DFT results

r2SCAN+rVV10 run on SrZr4Te8 [C2/m] finished: Drude plasma frequency = 2.54 eV, r.m.s. Fermi speed = 4.51 ×10⁵ m/s, ρ_0 × λ = 35.2 ×10⁻¹⁶ Ω m², minimum plasma frequency = 0.45 eV, highest plasma frequency ω_p in any direction = 3.14 eV, ρ_0λ along the best axis = 23.6 ×10⁻¹⁶ Ω m²
r2SCAN shifted to the HSE06 gap run on trigonal FeLaN2 [No. 152] finished: ordinary index n_o at 589 nm (E ⊥ c) = 3.46, n (E ∥ c, λ = 589 nm) = 3.64